| Formula | Space group | Method | Calculated lowest direct bandgap [eV] | Bandgap calculated with spin–orbit coupling (SOC) [eV] |
|---|---|---|---|---|
| As2 O1 S2 | #2 | DFT-HSE06 | 2.13 | 2.12 |